r²SCAN + transition-state theory with r²SCAN vibrations gives an Al self-interstitial in lithium aluminide (Fd3̄m, no. 227) (remark: this method missed its lab check on diffusion in compounds; its lowest form is Al on Li's site plus Li interstitial) a lg D of the migrating defect, D in cm² s⁻¹, 300 °C of -4.1.
RPBE + transition-state theory with r²SCAN vibrations predicts that a vacant Si site in hafnium disilicide (Cmcm, no. 63) (remark: the same calculation in r2SCAN missed its lab check on diffusion in compounds) has a log₁₀ of the defect's own diffusivity parallel to b (cm²/s, not multiplied by defect concentration) at 300 °C of -15.3.
PBEsol + transition-state theory with r²SCAN vibrations gives the Si adatom on Si-terminated fluorite NiSi2(311) (without reconstruction, thermodynamically most stable termination) (remark: the same calculation in r2SCAN missed its lab check on pure metals' adatoms; a lower path may exist; this ideal face wouldn't be stable in equilibrium) a log₁₀(D⊥ / cm² s⁻¹) of the defect at 300 °C, perpendicular to [01̄1] of -11.9.
RPBE + transition-state theory with r²SCAN vibrations gives an Ir adatom on the (111) surface of fcc Ir (surface reconstruction not considered) (remark: the same calculation in r2SCAN missed its lab check) a log10 D of the defect itself, not weighted by its concentration, in cm²/s at 300 °C of -6.2, a log10 of the surface diffusivity δD_s in cm³/s at 100 °C of -36.7, a log10 of the surface diffusivity δD_s in cm³/s at 300 °C of -27.3 and a log10 of the surface diffusivity δD_s in cm³/s at 400 °C of -24.8.
r²SCAN + transition-state theory with r²SCAN vibrations predicts that an adatom of aluminum on the D022 Al₃Hf(101) surface whose top layer is aluminum (without reconstruction, thermodynamically most stable termination) (remark: this method missed its lab check on pure metals' adatoms) has a log10 of the defect diffusivity along [010] in cm²/s at 300 °C of -4.5, a log10 of the surface-layer thickness–diffusivity product for mass transport (δD, cm^3 s^-1), 100 °C, along [010], at exact stoichiometry of -25.6, a log10 of the surface-layer thickness–diffusivity product for mass transport (δD, cm^3 s^-1), 300 °C, along [010], at exact stoichiometry of -19.8 and a log10 of the surface-layer thickness–diffusivity product for mass transport (δD, cm^3 s^-1), 400 °C, along [010], at exact stoichiometry of -18.2.
RPBE + transition-state theory with r²SCAN vibrations gives substitutional Si on the V sublattice paired with a single V vacancy in vanadium disilicide (P6₂22, no. 180) (remark: the same calculation in r2SCAN missed its lab check on diffusion in compounds; a lower path may exist; uses lower magnetic states in which it wasn't relaxed) a log10 Dd ∥ c (defect diffusivity in cm²/s, T = 300 °C) of -36.9.
PBEsol + transition-state theory with r²SCAN vibrations predicts that the Si vacancy on Pt-terminated I4/mmm Pt2Si(101) (without reconstruction, thermodynamically most stable termination) (remark: the same calculation in r2SCAN missed its lab check on pure metals' adatoms; a lower path may exist; this ideal face wouldn't be stable in equilibrium) has a log₁₀(D⊥ / cm² s⁻¹) of the defect at 300 °C, perpendicular to [010] of -20.8, a log10(δD_s / cm³ s⁻¹) at 100 °C across [010], stoichiometric crystal of -64.2, a log10(δD_s / cm³ s⁻¹) at 300 °C across [010], stoichiometric crystal of -44.1 and a log10(δD_s / cm³ s⁻¹) at 400 °C across [010], stoichiometric crystal of -38.6.
r²SCAN + transition-state theory with r²SCAN vibrations predicts that the Zr vacancy on Si/Zr-terminated CrB-type ZrSi(001) (ideal cut) (remark: this method missed its lab check on pure metals' adatoms; a lower path may exist; uses lower magnetic states in which it wasn't relaxed; this ideal face wouldn't be stable in equilibrium) has a log₁₀(D⊥ / cm² s⁻¹) of the defect at 300 °C, perpendicular to [100] of -34.6, a log10(δD_s / cm³ s⁻¹) at 100 °C across [100], stoichiometric crystal of -69.0, a log10(δD_s / cm³ s⁻¹) at 300 °C across [100], stoichiometric crystal of -47.7 and a log10(δD_s / cm³ s⁻¹) at 400 °C across [100], stoichiometric crystal of -41.8.
PBEsol + transition-state theory with r²SCAN vibrations gives a Zr self-interstitial in zirconium disilicide (Cmcm, no. 63) (remark: the same calculation in r2SCAN missed its lab check on diffusion in compounds; a lower path may exist) a log₁₀ of the defect's own diffusivity parallel to b (cm²/s, not multiplied by defect concentration) at 300 °C of -35.1.
PBEsol + transition-state theory with r²SCAN vibrations gives V_AlV_Y in Al₃Y (P6₃/mmc, no. 194) (remark: the same calculation in r2SCAN missed its lab check on diffusion in compounds; a lower path may exist) a log₁₀(Dd / cm² s⁻¹) of the defect itself at 300 °C, perpendicular to the c axis of -21.5.
PBEsol + transition-state theory with r²SCAN vibrations predicts that a single Si adatom on the Rh/Si-terminated surface of the MnP-type RhSi(010) slab (surface reconstruction not considered) (remark: the same calculation in r2SCAN missed its lab check on pure metals' adatoms) has a log₁₀(D⊥ / cm² s⁻¹) of the defect at 300 °C, perpendicular to [100] of -12.5, a log10(δD_s / cm³ s⁻¹) at 100 °C across [100], stoichiometric crystal of -31.1, a log10(δD_s / cm³ s⁻¹) at 300 °C across [100], stoichiometric crystal of -23.6 and a log10(δD_s / cm³ s⁻¹) at 400 °C across [100], stoichiometric crystal of -21.5.
RPBE + transition-state theory with r²SCAN vibrations predicts that the ruthenium vacancy defect at the (001)-oriented surface of Os₂Al₃-type Ru₂Al₃ terminated by aluminum atoms (without reconstruction, thermodynamically most stable termination) (remark: the same calculation in r2SCAN missed its lab check on pure metals' adatoms; uses lower magnetic states in which it wasn't relaxed) has a log10 D of the defect itself, not weighted by its concentration, in cm²/s at 300 °C of -26.0, a log10(δD_s / cm³ s⁻¹) at 100 °C, stoichiometric crystal of -65.0, a log10(δD_s / cm³ s⁻¹) at 300 °C, stoichiometric crystal of -45.2 and a log10(δD_s / cm³ s⁻¹) at 400 °C, stoichiometric crystal of -39.7.
RPBE + transition-state theory with r²SCAN vibrations predicts that an Cu adatom on the (311) surface of fcc Cu (surface reconstruction not considered) (remark: the same calculation in r2SCAN missed its lab check) has a log10 of the defect diffusivity along [01̄1] in cm²/s at 300 °C of -4.8, a common logarithm of the surface mass-transport product δD (cm³/s) for diffusion along [01̄1] at 100 °C of -16.4, a common logarithm of the surface mass-transport product δD (cm³/s) for diffusion along [01̄1] at 300 °C of -14.3 and a common logarithm of the surface mass-transport product δD (cm³/s) for diffusion along [01̄1] at 400 °C of -13.7.
r²SCAN + transition-state theory with r²SCAN vibrations gives the Al₃Sc(100) surface Al vacancy (L12, Al/Sc-terminated) (without reconstruction, thermodynamically most stable termination) (remark: this method missed its lab check on pure metals' adatoms; uses lower magnetic states in which it wasn't relaxed) a log10 D of the defect itself, not weighted by its concentration, in cm²/s at 300 °C of -22.6, a log10(δD_s / cm³ s⁻¹) at 100 °C, stoichiometric crystal of -58.1, a log10(δD_s / cm³ s⁻¹) at 300 °C, stoichiometric crystal of -40.1 and a log10(δD_s / cm³ s⁻¹) at 400 °C, stoichiometric crystal of -35.1.
r²SCAN + transition-state theory with r²SCAN vibrations predicts that a single Si adatom on the Ni/Si-terminated surface of the MnP-type NiSi(010) slab (surface reconstruction not considered) (remark: this method missed its lab check on pure metals' adatoms; its lowest form is Si on Ni's site plus Ni adatom; this ideal face wouldn't be stable in equilibrium) has a log₁₀(D⊥ / cm² s⁻¹) of the defect at 300 °C, perpendicular to [100] of -10.2.
PBEsol + transition-state theory with r²SCAN vibrations gives Ca_Si-V_Si pair in calcium monosilicide (Cmcm, no. 63) (remark: the same calculation in r2SCAN missed its lab check on diffusion in compounds; a lower path may exist) a base-10 logarithm of the a-axis defect diffusivity in cm²/s at 300 °C of -24.9.
RPBE + transition-state theory with r²SCAN vibrations predicts that the Si adatom on a ThSi₂-type LaSi₂(101) surface whose outermost layer is silicon (most stable rearrangement of the surface atoms found with 1×1 periodicity) (remark: the same calculation in r2SCAN missed its lab check on pure metals' adatoms; a lower path may exist) has a log₁₀(D⊥ / cm² s⁻¹) of the defect at 300 °C, perpendicular to [010] of -9.6, a log10(δD_s / cm³ s⁻¹) at 100 °C across [010], stoichiometric crystal of -24.8, a log10(δD_s / cm³ s⁻¹) at 300 °C across [010], stoichiometric crystal of -19.1 and a log10(δD_s / cm³ s⁻¹) at 400 °C across [010], stoichiometric crystal of -17.5.
r²SCAN + transition-state theory with r²SCAN vibrations predicts that a vacant Mo site in trimolybdenum silicide (Pm3̄n, no. 223) (remark: this method missed its lab check on diffusion in compounds) has a lg D of the migrating defect, D in cm² s⁻¹, 300 °C of -15.0.
PBEsol + transition-state theory with r²SCAN vibrations gives V_TiV_Si in pentatitanium trisilicide (P6₃/mcm, no. 193) (remark: the same calculation in r2SCAN missed its lab check on diffusion in compounds) a log₁₀(Dd / cm² s⁻¹) of the defect itself at 300 °C, perpendicular to the c axis of -17.5.
r²SCAN + transition-state theory with r²SCAN vibrations predicts that a Si self-interstitial in titanium disilicide (Cmcm, no. 63) (remark: this method missed its lab check on diffusion in compounds) has a base-10 logarithm of the a-axis defect diffusivity in cm²/s at 300 °C of -9.0.
RPBE + transition-state theory with r²SCAN vibrations gives Ir on Al's site paired with one Al vacancy in Al3Ir (P63/mmc) (remark: the same calculation in r2SCAN missed its lab check on diffusion in compounds; a lower path may exist; a lower form of the defect may exist; the crystal distorts easily, so it may depend on the cell) a log10 Dd ∥ c (defect diffusivity in cm²/s, T = 300 °C) of -20.4.
r²SCAN + transition-state theory with r²SCAN vibrations gives a vacant Cu site in copper dialuminide (I4/mcm, no. 140) (remark: this method missed its lab check on diffusion in compounds) a log10 Dd ∥ c (defect diffusivity in cm²/s, T = 300 °C) of -9.3.
r²SCAN + transition-state theory with r²SCAN vibrations predicts that Os_Si-V_Si pair in osmium monosilicide (Pm3̄m, no. 221) (remark: this method missed its lab check on diffusion in compounds; uses lower magnetic states in which it wasn't relaxed) has a lg D of the migrating defect, D in cm² s⁻¹, 300 °C of -19.3.
RPBE + transition-state theory with r²SCAN vibrations predicts that the Li adatom on Li-terminated L12 Al3Li(100) (most stable rearrangement of the surface atoms found with 1×1 periodicity) (remark: the same calculation in r2SCAN missed its lab check on pure metals' adatoms; this form of the face wouldn't be stable in equilibrium) has a log10 D of the defect itself, not weighted by its concentration, in cm²/s at 300 °C of -3.8, a log10(δD_s / cm³ s⁻¹) at 100 °C, stoichiometric crystal of -15.9, a log10(δD_s / cm³ s⁻¹) at 300 °C, stoichiometric crystal of -13.8 and a log10(δD_s / cm³ s⁻¹) at 400 °C, stoichiometric crystal of -13.3.
PBEsol + transition-state theory with r²SCAN vibrations gives the Nb vacancy on Al/Nb-terminated D022 Al3Nb(112) (surface reconstruction not considered) (remark: the same calculation in r2SCAN missed its lab check on pure metals' adatoms; a lower path may exist; uses lower magnetic states in which it wasn't relaxed; an unusually large prefactor, for which the harmonic approximation is untested) a log10 of the defect diffusivity along [111̄] in cm²/s at 300 °C of -46.9, a log10 of the surface-layer thickness–diffusivity product for mass transport (δD, cm^3 s^-1), 100 °C, along [111̄], at exact stoichiometry of -84.6, a log10 of the surface-layer thickness–diffusivity product for mass transport (δD, cm^3 s^-1), 300 °C, along [111̄], at exact stoichiometry of -57.5 and a log10 of the surface-layer thickness–diffusivity product for mass transport (δD, cm^3 s^-1), 400 °C, along [111̄], at exact stoichiometry of -50.0.
PBEsol + transition-state theory with r²SCAN vibrations gives a vacant Y site on the Y-terminated (010) facet of YSi (structure type CrB) (without reconstruction, thermodynamically most stable termination) (remark: the same calculation in r2SCAN missed its lab check on pure metals' adatoms; this ideal face wouldn't be stable in equilibrium) a log₁₀(D⊥ / cm² s⁻¹) of the defect at 300 °C, perpendicular to [001] of -26.7, a log10(δD_s / cm³ s⁻¹) at 100 °C across [001], stoichiometric crystal of -58.2, a log10(δD_s / cm³ s⁻¹) at 300 °C across [001], stoichiometric crystal of -41.1 and a log10(δD_s / cm³ s⁻¹) at 400 °C across [001], stoichiometric crystal of -36.4.
r²SCAN + transition-state theory with r²SCAN vibrations gives the Al adatom on Al-terminated L12 Al3Lu(110) (without reconstruction, thermodynamically most stable termination) (remark: this method missed its lab check on pure metals' adatoms; this ideal face wouldn't be stable in equilibrium) a log₁₀(D⊥ / cm² s⁻¹) of the defect at 300 °C, perpendicular to [001] of -8.9.
r²SCAN + transition-state theory with r²SCAN vibrations gives V_AlV_Ti in titanium trialuminide (I4/mmm, no. 139) (D0₂₂ phase) (remark: this method missed its lab check on diffusion in compounds; a lower path may exist; uses lower magnetic states in which it wasn't relaxed) a log10 Dd ∥ c (defect diffusivity in cm²/s, T = 300 °C) of -21.2.
PBEsol + transition-state theory with r²SCAN vibrations gives a single Ru adatom on the Si-terminated surface of the CsCl-type RuSi(210) slab (without reconstruction, thermodynamically most stable termination) (remark: the same calculation in r2SCAN missed its lab check on pure metals' adatoms; a lower path may exist; uses lower magnetic states in which it wasn't relaxed; this ideal face wouldn't be stable in equilibrium) a log₁₀(D⊥ / cm² s⁻¹) of the defect at 300 °C, perpendicular to [001] of -30.5, a log10(δD_s / cm³ s⁻¹) at 100 °C across [001], stoichiometric crystal of -67.9, a log10(δD_s / cm³ s⁻¹) at 300 °C across [001], stoichiometric crystal of -46.7 and a log10(δD_s / cm³ s⁻¹) at 400 °C across [001], stoichiometric crystal of -40.8.
PBEsol + transition-state theory with r²SCAN vibrations gives interstitial Os in Os2Al3 (I4/mmm) (remark: the same calculation in r2SCAN missed its lab check on diffusion in compounds; its lowest form is Os on Al's site plus Al interstitial; a lower path may exist; uses lower magnetic states in which it wasn't relaxed) a log10 Dd ∥ c (defect diffusivity in cm²/s, T = 300 °C) of -9.8.
RPBE + transition-state theory with r²SCAN vibrations predicts that an adsorbed Cu atom on the Al termination of C2/m CuAl(111̄) (surface atoms displaced to the most stable 1×1 structure found, β = 125° setting) (remark: the same calculation in r2SCAN missed its lab check on pure metals' adatoms; another, rearranged cut of this plane is lower; this form of the face wouldn't be stable in equilibrium) has a log10 of the defect diffusivity along [11̄0] in cm²/s at 300 °C of -9.4, a log10 of the surface-layer thickness–diffusivity product for mass transport (δD, cm^3 s^-1), 100 °C, along [11̄0], at exact stoichiometry of -25.3, a log10 of the surface-layer thickness–diffusivity product for mass transport (δD, cm^3 s^-1), 300 °C, along [11̄0], at exact stoichiometry of -20.0 and a log10 of the surface-layer thickness–diffusivity product for mass transport (δD, cm^3 s^-1), 400 °C, along [11̄0], at exact stoichiometry of -18.6.
PBEsol + transition-state theory with r²SCAN vibrations predicts that the Al vacancy on Al/Mo-terminated A15 Mo3Al(100) (without reconstruction, thermodynamically most stable termination) (remark: the same calculation in r2SCAN missed its lab check on pure metals' adatoms; a lower path may exist; this ideal face wouldn't be stable in equilibrium) has a log10 of the defect diffusion coefficient in cm²/s at 300 °C along the slower of two orthogonal surface directions of -32.2, a log10 of the surface mass-transport diffusion coefficient times surface layer thickness (δD_s, cm³/s) at 100 °C, slower of two perpendicular in-plane axes, stoichiometric crystal of -89.3, a log10 of the surface mass-transport diffusion coefficient times surface layer thickness (δD_s, cm³/s) at 300 °C, slower of two perpendicular in-plane axes, stoichiometric crystal of -60.7 and a log10 of the surface mass-transport diffusion coefficient times surface layer thickness (δD_s, cm³/s) at 400 °C, slower of two perpendicular in-plane axes, stoichiometric crystal of -52.8.